Calculated properties

formula	system	method	remark	shortest Si–Ni bond length [Å]	largest bond length d(Si–Ni) [Å]	d_Si-Si [Å]	length of the Si-C bond to the adsorbed species [Å]
clean NiSi(010) (Pnma setting, b the shortest axis)	surface Si atom (bonded to 4 Ni and Si, and to C of the adsorbate; 0.1 Å above the adsorbate-free surface's top heavy atom) beside adsorbed MgCp2 (with a ligand detached from its metal), surface coverage 0.89 nm⁻²	r2SCAN+rVV10	the thin slab distorts; the surface is metastable, as it has a lower form; partly dissociated, with a bond stretched by over 18%; at best metastable, as a reacted form is lower	2.29	2.43	2.52	2.00